crystal; system; theory; remark; result
1,3-diisopropyltriazene adsorbed on hydroxylated α-Al2O3(0001), with 15.3 bridging OH per nm²; coverage 0.73 per nm², intact; rev-vdW-DF2//r2SCAN+rVV10; not checked against measurements; ΔE_ads (negative means binding) -1.04 eV
Pca21 HfO2(001) capacitor with LaO-terminated LaNiO3(001) electrodes under short-circuit boundary conditions; 8 cation planes thick, cubic perovskite LaNiO3 strained to fit the film, abrupt single-domain model, polarization counted from cubic fluorite; r2SCAN+rVV10; not checked against measurements; bulk value of the average out-of-plane cation–anion polar shift 0.29 angstrom
bare molybdenum(110); "TaCl5 adsorbed on a full inhibitor layer of (dimethylamino)trimethylsilane (bound by SiMe3(NMe2) → SiC5H14N* + ½ H2; 2.0 per nm²), less one molecule per cell,, 1.54 nm² cell"; rev-vdW-DF2//r2SCAN+rVV10; not checked against measurements; adsorption energy of the intact molecule, negative when bound -4.48 eV
AcOOH oxidation in aqueous medium of the Ge–Si bond in a cluster mimicking SiGe beneath a native oxide film (Ge(OSiH3)2(SiH3)-SiH3); 3 further explicit waters, etchant at 1 mol/L, multistep oxidation; PBE0-D3(BJ)/SMD//B3LYP-D4; this method missed its lab check; G(product complex) − G(separated reactants) at 25 °C -417.1 kJ mol⁻¹